Simulation summary

Calculations on orthorhombic ordered Ge₀.₆₂₅Si₀.₃₇₅ [Pmm2, No. 25] (-1.5% axial strain in the [100] direction) with r2SCAN yield a strain energy of 2.515 meV per atom and a uniaxial stress σ (positive in tension) of -2.389 GPa.

With PBEsol, we obtain for a sheet of Hf2TiSnS8 (+0.5% uniaxial strain in its plane, at right angles to a shortest lattice vector) a strain energy of 0.167 meV per atom and an in-plane uniaxial stress (+ tensile, − compressive) of 0.345 N/m.

With PBEsol, we obtain for trigonal ordered Mg₀.₅Zn₀.₅O [P3m1, No. 156] (-2.25% equibiaxial strain in (0001)) a strain energy of 8.224 meV per atom and an average of the two in-plane principal stresses (tension taken as positive) of -4.909 GPa.

With PBE, we obtain for monoclinic GeO₇SiY₂ [Cm, No. 8] (+0.75% axial strain in the [001] direction) a strain energy of 0.230 meV per atom and a uniaxial stress σ (positive in tension) of 0.826 GPa.

Calculations on cubic CGe₃Sn₄ [P4̄3m, No. 215] (ε = +2.4% along [111], all other strain components zero) with CHGNet 0.3.0 (machine-learned potential) yield a strain energy of 2.717 meV per atom and a uniaxial stress σ (positive in tension) of 1.397 GPa.

Calculations on hexagonal S₂W [P6₃/mmc, No. 194] (under biaxial strain of -3% in the (0001) plane, other dimensions fixed) with PBE+D3(BJ) yield a strain energy of 32.57 meV per atom and an average of the two in-plane principal stresses (tension taken as positive) of -10.46 GPa.

With PBEsol, we obtain for orthorhombic ordered Na₁.₅Li₀.₅ZnS₂ [Imm2, No. 44] (+1.6% axial strain in the [100] direction) a strain energy of 1.167 meV per atom and a uniaxial stress σ (positive in tension) of 1.248 GPa.

With MACE-MPA-0 (machine-learned potential), we obtain for trigonal MnSSeZn [P3m1, No. 156] (-0.8% equibiaxial strain in (0001)) a strain energy of 0.715 meV per atom and an average of the two in-plane principal stresses (tension taken as positive) of -0.624 GPa.

With r²SCAN+D3(BJ), we obtain for monoclinic ordered WS₀.₅SeTe₀.₅ [Cm, No. 8] ([001]–[010] shear strain: +1.2%) a strain energy of 0.731 meV per atom and a tangential stress of 0.920 GPa.

With PET-OMat-S (machine-learned potential), we obtain for a two-dimensional (2D) nanosheet of Mo₃ReS₈ (under an in-plane biaxial strain of +1%) a strain energy of 2.672 meV per atom and an average in-plane stress (tensile positive) of 1.417 N/m.

Calculations on cubic CrCsLiO₄ [F4̄3m, No. 216] (+1.5% equibiaxial strain in (111)) with PET-MAD-S 1.6 (machine-learned potential) yield a strain energy of 1.692 meV per atom and an average of the two in-plane principal stresses (tension taken as positive) of 0.993 GPa.

With PET-MAD-S 1.6 (machine-learned potential), we obtain for orthorhombic Na₉Sn₄ [Cmcm, No. 63] (under biaxial strain of +3% in the (001) plane, other dimensions fixed) a strain energy of 8.102 meV per atom and an average of the two in-plane principal stresses (tension taken as positive) of 1.456 GPa.

With PBE, we obtain for monoclinic O₆Si₂Ti [C2, No. 5] (-0.5% equibiaxial strain in (100)) a strain energy of 0.129 meV per atom and an average of the two in-plane principal stresses (tension taken as positive) of -0.304 GPa.

With PBE, we obtain for hexagonal ordered Mg₀.₅Zn₀.₅Se [P6₃mc, No. 186] (under biaxial strain of +3.6% in the (0001) plane, other dimensions fixed) a strain energy of 21.45 meV per atom and an average of the two in-plane principal stresses (tension taken as positive) of 3.574 GPa.

Calculations on monoclinic Au₃Cu₃Ge₂Li₄ [Cm, No. 8] (+2.4% equibiaxial strain in (010)) with PET-MAD-S 1.6 (machine-learned potential) yield a strain energy of 7.550 meV per atom and an average of the two in-plane principal stresses (tension taken as positive) of 3.022 GPa.

With MEAM (force field), we obtain for tetragonal Cu₃Ni₂ [I4/mmm, No. 139] (+1% axial strain in the [110] direction) a strain energy of 0.363 meV per atom and a uniaxial stress σ (positive in tension) of 1.030 GPa.

With PET-MAD-S 1.6 (machine-learned potential), we obtain for Y2ScInN4 [C2/m] (+2% biaxial strain in the (100) plane, other dimensions held) a strain energy of 13.41 meV per atom and an average of the two in-plane principal stresses (tension taken as positive) of 7.784 GPa.

With PBEsol, we obtain for tetragonal HfO₉Sr₃Zr₂ [P4/mmm, No. 123] (-1% axial strain in the [001] direction) a strain energy of 1.568 meV per atom and a uniaxial stress σ (positive in tension) of -3.443 GPa.

With PET-OMat-S (machine-learned potential), we obtain for Si6C4SnGe [P1] (-0.5% biaxial strain in the (001) plane) a strain energy of 0.623 meV per atom and an average of the two in-plane principal stresses (tension taken as positive) of -1.391 GPa.

With MACE-MPA-0 (machine-learned potential), we obtain for rhombohedral N₂NaNb [R3̄m, No. 166] (ε = +2% along [11̄00], all other strain components zero) a strain energy of 4.795 meV per atom and a uniaxial stress σ (positive in tension) of 6.085 GPa.

With MACE-MPA-0 (machine-learned potential), we obtain for cubic NaSn₃ [Pm3̄m, No. 221] (-1.2% axial strain in the [001] direction) a strain energy of 0.358 meV per atom and a uniaxial stress σ (positive in tension) of -0.354 GPa.

With Tersoff (force field), we obtain for monoclinic ordered Ge₀.₄₃₇₅Si₀.₅₆₂₅ [Pm, No. 6] (-1.2% equibiaxial strain in (010)) a strain energy of 3.693 meV per atom and an average of the two in-plane principal stresses (tension taken as positive) of -2.389 GPa.

With PET-OMAD-S (machine-learned potential), we obtain for trigonal Nb₃O₉Pb₂Sn [P3̄m1, No. 164] (under biaxial strain of +1.6% in the (0001) plane, other dimensions fixed) a strain energy of 8.021 meV per atom and an average of the two in-plane principal stresses (tension taken as positive) of 5.972 GPa.

With PET-OMat-S+D3(BJ) (machine-learned potential), we obtain for orthorhombic ordered Ba₀.₅Ca₀.₅ZrO₃ [Imm2, No. 44] ([001]–[010] shear strain: +1.5%) a strain energy of 0.807 meV per atom and a tangential stress of 1.225 GPa.

With CHGNet 0.3.0 (machine-learned potential), we obtain for tetragonal Ruddlesden-Popper Hf₂O₇Sr₃ (ε = +2.4% along [110], all other strain components zero) a strain energy of 5.103 meV per atom and a uniaxial stress σ (positive in tension) of 4.455 GPa.

Calculations on a two-dimensional (2D) nanosheet of BiS₃Sb (in-plane uniaxial ε = +1.5%, ⊥ shortest lattice translation, other dimensions kept constant) with r2SCAN yield a strain energy of 1.416 meV per atom and an in-plane uniaxial stress (+ tensile, − compressive) of 1.167 N/m.

Calculations on hexagonal diamond Si [P63/mmc] (-1% biaxial strain in the (10-10) plane) with spline MEAM (force field) yield a strain energy of 2.575 meV per atom and an average of the two in-plane principal stresses (tension taken as positive) of -2.029 GPa.

With GFN1-xTB (tight binding), we obtain for zincblende Si₀.₅Ge₀.₅ [F4̄3m, No. 216] (+0.75% equibiaxial strain in (001)) a strain energy of 0.916 meV per atom and an average of the two in-plane principal stresses (tension taken as positive) of 0.834 GPa.

Calculations on rhombohedral BiNaS₂ [R3̄m, No. 166] (under biaxial strain of +2.25% in the (0001) plane, other dimensions fixed) with LDA yield a strain energy of 8.893 meV per atom and an average of the two in-plane principal stresses (tension taken as positive) of 2.616 GPa.

With PBEsol, we obtain for tetragonal ordered PbHf₀.₅Ti₀.₅O₃ [P4mm, No. 99] (-0.5% axial strain in the [001] direction) a strain energy of 0.158 meV per atom and a uniaxial stress σ (positive in tension) of -0.547 GPa.

With PET-MAD-S 1.6 (machine-learned potential), we obtain for hexagonal MoN₃W₂ [P6̄2c, No. 190] (under biaxial strain of +2% in the (112̄0) plane, other dimensions fixed) (remark: doubtful) a strain energy of 18.68 meV per atom and an average of the two in-plane principal stresses (tension taken as positive) of 14.22 GPa.

With RPBE, we obtain for rhombohedral ordered Mg₀.₅Cd₀.₅Se [R3m, No. 160] (+0.5% equibiaxial strain in (101̄0)) a strain energy of 0.288 meV per atom and an average of the two in-plane principal stresses (tension taken as positive) of 0.322 GPa.